DFT results

Within r2SCAN+rVV10, CH₃F on the Ru(0001) surface covered by one monolayer of H occupying fcc threefold hollows (coverage 0.99 per nm², intact) is found to have a surface deformation energy of 0.00 eV, an E_def(adsorbate) of 0.00 eV, an interaction energy (E_int) of the distorted fragments, adsorbate and surface of -0.22 eV, a non-local van der Waals contribution to the adsorption energy of -0.15 eV, a change in zero-point energy upon adsorption of 0.02 eV and a highest harmonic ν̃ of the adsorbate of 3113 cm⁻¹.

Within HSE06 hybrid DFT, V_N in β-Si₃N₄ in P6₃/m, hexagonal (charge +2, spin 1/2, on the N site with 3 Si at a mean 1.73 Å, about Cs symmetry, nucleus: Si with 3 N at 1.68 Å, 3.49 Å from the atom with the most spin) (remark: this charge is never the stable one; the isotropic part lacks core polarization) is found to have a ²⁹Si HFC A_xx (principal value of smallest magnitude) of -73.1 MHz, a middle principal silicon-29 HFC value by magnitude of -73.4 MHz and a largest-magnitude principal value of the ²⁹Si hyperfine tensor of -114 MHz.

Within r2SCAN+rVV10//rev-vdW-DF2, a MeCp adlayer on the Pt(111) surface (1.29 nm² cell) (remark: not checked against measurements; a forced packing, past saturation) is found to have an E_f per adsorbate at 3.9 nm⁻² (average, referenced to CH₄(g) and H₂(g)) of 6.24 eV.

Within r2SCAN on r2SCAN+rVV10 geometries, a surface Y atom (bonded to 5 O, and to Cl of the adsorbate; 1.1 Å below the adsorbate-free surface's top heavy atom) beside reacted MoO2Cl2 (split into ClMoO2 (on O and Y) and Cl (on Y)) on clean bixbyite Y₂O₃(111) surface (coverage 0.52 per nm²) (remark: other products may be lower) is found to have a Bader charge on Y in the ground state of 2.20 e and a Bader charge on Y in the core-hole state, including the charge of the hole of 2.49 e.